Calculated properties

- Zr2Hf2S7Se in P3m1, No. 156, -1% [0001] uniaxial strain: r2SCAN+D3(BJ) mean electron mass 0.70 m_e
- CuPbH6 in R-3m: PBEsol volume 8.6 Å³/atom
- CdZn2Co6Si3 in Cmmm, No. 65: PET-OMat-S (machine-learned potential) volume 11.8 Å³/atom
- MgGeZnSe3 in P3m1, No. 156, external pressure of 1 GPa: HSE06 lattice constant a 3.865 Å, lattice constant c 9.421 Å, density 5.439 g/cm³, mean distance to the nearest neighbour 2.709 Å, shortest distance from Mg to its first shell of neighbours 2.725 Å, longest distance from Mg to its first shell of neighbours 2.728 Å
- Pd3TaSi5 in Imm2, No. 44, at the lattice parameters of TaNi3Si5: r²SCAN mean distance to the nearest neighbour 2.332 Å, mean distance from the Pd site to its 8 nearest neighbours 2.387 Å
- CoCaNaH6 in F-43m, No. 216: HSE06 calculated smallest direct gap 4.496 eV
- Li7Pt in Fm-3m, No. 225: rMS-RPBEl (remark: doubtful: it includes the strain energy of another functional's geometry) energy of formation -0.12 eV/atom
- InCu4Co in F-43m, No. 216, under biaxial strain of +1.6% in the (001) plane: LDA calculated band gap 0.00 eV
- C15H10O2 in P-1, No. 2, external pressure of 1.5 GPa: non-SCC DFTB+LJ (tight binding) (remark: doubtful) hole mass (harmonic mean over directions) 9.021 m_e
- C4H5BrN2O in P-1, No. 2, external pressure of 1 GPa: rVV10 (remark: without LO-TO splitting) top optical phonon 3489 cm-1
- Pd3Y2Mg in P4/mmm, No. 123: r2SCAN+SOC energy of formation -0.83 eV/atom
- Al5W2Ti in P4/mmm, No. 123: MACE-MPA-0 (machine-learned potential) shear modulus (Hill average) 41.61 GPa, Young's modulus (Hill average) 115.1 GPa, elastic constant C11 186.8 GPa, elastic constant C12 185.0 GPa, elastic constant C13 114.8 GPa, elastic constant C33 268.9 GPa
- Cu6Si2O7 in P2/c: PBEsol energy of formation -1.21 eV/atom
- Ga2Al3P5 in Cm: HSE06 mean distance from the P site to its 4 nearest neighbours 2.367 Å
- Cu3PtNi3 in R3m, No. 160: EAM (force field) bulk modulus 146 GPa
- SnO2 in C2/m, No. 12: r²SCAN mean distance from the Sn site to its 6 nearest neighbours 2.076 Å